With r²SCAN+SOC, we obtain for Ca3Pd4Bi2 (C2/m) a DOS near E_F (about ±0.2 eV) of 0.318 states/eV per atom. Calculations on a (001)-oriented ThPt2 surface (I4/mmm) (7.2 Å slab) with PBEsol yield a DOS near E_F (about ±0.2 eV) of 0.343 states/eV per atom. With vdW-DF2, we obtain for substitutional Bi on the Te site (site 1 of 2) in ordered PbS0.4Te0.6 (C2/m) (1 of 9 replaced) a calculated max. energy gap near E_F of 0.533 eV and a calculated highest occupied to lowest unoccupied eigenvalue gap of 0.000 eV. Calculations on Cu2CdSiS3Se (Cm) with HSE06 yield a volume of 20 A^3/atom. Calculations on substitutional Ga on the Cu site in tetragonal SrCuO2 (1 of 8 replaced) with r2SCAN yield a substitutional energy of -1.8 eV. With r2SCAN, we obtain for a (11-20)-oriented Hf4AuZnC2 surface (P-6m2) (6.5 Å slab) a DOS near E_F (about ±0.2 eV) of 0.578 states/eV per atom. Calculations on a (100)-oriented In3P2As surface (Pmn2_1) (6.3 Å slab) with r2SCAN yield an E_vac − E_VBM of 5.3 eV. Calculations on a neutral Bi vacancy in a sheet of NiBi2F8 (33-atom cell) with r2SCAN yield an out-of-plane distance between the outermost atoms of 3.414 Å, an avg. 1NN radial relaxation around the defect (+ outward, − inward) of 0.171 Å and a maximum displacement of a host atom from its unrelaxed position of 0.802 Å.